Simulation summary

We ran PET-MAD-S 1.6 (machine-learned potential) on Sn2ZrSe4Te2 (P-3m1) (remark: doubtful: it includes the strain energy of another functional's geometry) and found that its E_f is -0.67 eV atom⁻¹.
We ran DFT-HSE06 on InAl2N2As (P3m1) (remark: doubtful: it includes the strain energy of another functional's geometry) and found that its E_f is -0.77 eV atom⁻¹.